Computed values

Calculations on NaMn6Ge6 (P6/mmm) with DFT (r2SCAN) yield a calculated E_gap of 0.00 eV.
With hybrid DFT (HSE06), we obtain for beta-NaGaO2 a calculated E_gap of 4.66 eV.
Calculations on ordered KI0.75Br0.25 (Pm-3m) with r2SCAN+rVV10 yield a calculated E_gap of 4.64 eV.
With hybrid DFT (HSE06), we obtain for RbSbBr6 (R-3) a calculated E_gap of 1.92 eV.